compound & symmetry & system & method & remark & result \\
\hline
alpha-NiMoO$_{4}$ & C2/m & silicon atom occupying a nickel lattice site (Si$_{Ni}$) (site 2 of 2), 1/4 substitution & MVS & doubtful & total spin moment m$_{s}$ of the cell 4.003 μB; maximum local spin moment 1.609 μB \\
Hf$_{5}$IrGa$_{2}$ & Fmmm & neutral vacancy on the gallium sublattice (V$_{Ga}$), 32-atom cell, chemical potentials of the pure elements & PET-OMat-S (machine-learned potential) & - & formation energy E$_{f}$ 2.0 eV \\
Be$_{3}$ZnTe$_{4}$ & P$\bar{4}$3m & antimony atom occupying a tellurium lattice site (Sb$_{Te}$), 1/32 substitution & DFT-PBEsol & - & substitution energy E$_{sub}$ 1.7 eV \\
TaNb2 & I4/mmm & (001) surface, 4.9 Å film & DFT-PBEsol & - & density of states within about 0.2 eV of the Fermi energy 0.949 states/eV per atom \\
BaRhIrSn$_{2}$ & P4/nmm & neutral tin-on-rhodium antisite defect (Sn$_{Rh}$), 30-atom cell, chemical potentials of the pure elements & optB88-vdW & doubtful: it includes the strain energy of another functional's geometry & formation energy E$_{f}$ 1.3 eV \\
Ti$_{2}$NAs & R3m & neutral vacancy on the arsenic sublattice (V$_{As}$), 28-atom simulation cell & r2SCAN+SOC & - & density of states within about 0.4 eV of the Fermi energy 0.418 states/eV per atom \\
ScGa3Al3N7 & Cm & - & DD-r2SCANH & - & calculated largest spacing between adjacent energy levels near the Fermi level 4.660 eV; calculated highest occupied to lowest unoccupied eigenvalue gap 4.660 eV \\
LaRhGa & P4/nmm & - & HSE12s & - & density of states within about 0.2 eV of the Fermi energy 0.637 states/eV per atom \\
(10$\bar{1}$1) Pt$_{3}$Ag$_{2}$ surface & P$\bar{3}$m1 & t$_{film}$ = 9.4 Å & DFT (r2SCAN) & - & E$_{vac}$ − E$_{F}$ 4.9 eV \\
La$_{4}$YSc$_{3}$O$_{12}$ & P$\bar{1}$ & - & DFT-PBEsol & - & average distance between Y and its 6 nearest neighbours 2.214 Å \\
(10$\bar{1}$0) CrRu$_{2}$ surface & P6$_{3}$/mmc & t$_{film}$ = 14.2 Å & DFT (r2SCAN) & doubtful: it includes the strain energy of another functional's geometry & E$_{surf}$ 3.0 J/m^2 \\
MgCrO4 & C2/m & P substituting for O (site 3 of 5), 1 in 32 & DFT-PBEsol & - & substitution energy E$_{sub}$ 4.6 eV \\
Fe2Co5PtNi4 & P-1 & - & DFT (r2SCAN) & - & E$_{f}$ -0.1 eV/atom \\
(110) Tl$_{2}$HgBr$_{4}$ surface & C2/m & t$_{film}$ = 8.4 Å & TASK & - & calculated direct band gap 3.805 eV \\
Hg5SeTe4 & I-4 & (100) surface, 20.3 Å film & HSE12s & - & calculated direct band gap 0.960 eV \\
(001) La$_{2}$Au surface & Pnma & t$_{film}$ = 4.7 Å & HSE03 & - & calculated bandgap energy 0.0 eV \\
LiZrRhSn & F-43m & (110) surface, 4.5 Å film & optB88-vdW & - & CBM depth below vacuum 3.1 eV \\
TaCo3 & P63/mmc & (10-10) surface, 8.8 Å film & SOGGA & - & total magnetic moment per atom 0.6 Bohr magnetons per atom \\
Al$_{4}$PSb$_{3}$ & R3m & neutral vacancy on the phosphorus sublattice (V$_{P}$), 32-atom simulation cell & hybrid DFT (HSE06) & - & calculated highest occupied to lowest unoccupied eigenvalue gap 0.000 eV \\
Sr3Pd7In2 & R-3m & - & rMS-RPBEl & - & density of states within about 0.4 eV of the Fermi energy 0.426 states/eV per atom \\
antiperovskite Sr$_{3}$SnO & - & lutetium atom occupying a strontium lattice site (Lu$_{Sr}$), x_Lu = 4.17% & DFT (r2SCAN) & - & calculated highest occupied to lowest unoccupied eigenvalue gap 0.000 eV \\
Mn2AuN & R-3m & (11-20) surface, 8.6 Å film & HISS & - & calculated bandgap energy 0.0 eV \\
Zr$_{4}$Mo$_{4}$CN$_{7}$ & Pm & neutral vacancy on the molybdenum sublattice (V$_{Mo}$) (site 3 of 4), 32-atom simulation cell & r2SCAN+SOC & - & density of states within about 0.4 eV of the Fermi energy 0.356 states/eV per atom \\
FeRhCoGa & F$\bar{4}$3m & - & DFT-PBEsol & doubtful: the average over energy may be far from the value at the Fermi level itself, and can even change the other way & density of states within about 0.4 eV of the Fermi energy 0.794 states/eV per atom; spin polarization near the Fermi level -52.19 % \\